Simulation summary

1. clean W(110), triisobutylaluminium adsorbed on a full inhibitor layer of (dimethylamino)trimethylsilane (bound by SiMe3(NMe2) → SiC5H14N* + ½ H2; 2.0 per nm²), less one molecule per cell,, 1.48 nm² periodic slab, gas held at 10 Pa: transition-state theory on r2SCAN+rVV10 (remark: not checked against measurements; with estimated vibrations) log10 of the equilibrium fractional coverage by the intact molecule, ignoring reactions (250 °C) 0.0
2. clean (100)-oriented TiN surface, reaction [C6H6N]* + TiBr4 → Br* + [C6H6N]TiBr3 at a full inhibitor layer of aniline (bound by aniline → C6H6N* + ½ H2; 4.5 per nm²), 1.78 nm² periodic slab, gas held at 10 Pa: transition-state theory on optB88-vdW//r2SCAN+rVV10 (remark: not checked against measurements; other bonds change too; with estimated vibrations) log10 of the reverse rate constant in s⁻¹ (400 °C) 2.8, log10 of the rate constant of desorption of the gaseous product in s⁻¹ (400 °C) 12.2
3. methylated amorphous SiO2 (a model of SiOCH), with 2.8 Si-CH3 and 1.4 OH per nm², carrying the product of O-H* + Ru(dmpd)2 → O-Ru(dmpd)* + Hdmpd, reaction Ru(dmpd)* + H2 → RuH* + Hdmpd, 1.45 nm² of surface per supercell: ωB97M-V//r2SCAN+rVV10 (remark: not checked against measurements; one patch of a glass that a learned potential made; the precursor's own reaction is doubtful; the slab may have a lower form) reaction energy (from the separated reactants to the adsorbed products) -0.38 eV, reaction energy (from the separated reactants to the separated products) 2.69 eV, reaction energy (from the separated reactants to the separated products, with the surface annealed) 2.24 eV, desorption energy of the gaseous product 3.07 eV
4. clean Ru(10-10), reaction MoF6 → MoF5* + F*, 0.92 nm² of surface per supercell: rev-vdW-DF2//r2SCAN+rVV10 (remark: r2SCAN+rVV10 missed its lab check on barriers; its electronic state is in doubt; r2SCAN+rVV10's magnetism here may be an artefact) activation barrier (from the adsorbed state) 0.16 eV, transition-state energy (relative to the separated reactants) -2.58 eV